[harmonic transition-state theory on r2SCAN+rVV10//rev-vdW-DF2] the reaction SiI3OC(CH3)(CHC(CH3)(O))* → acac* + SiI3* on Si-terminated PtSi(011) (axes b < a < c), acac: acetylacetonate (remark: the same calculation in rev-vdW-DF2 missed its lab check on barriers; only an estimate, as no saddle converged): log10 of the reaction probability per gas-surface collision at 300 °C = 0.0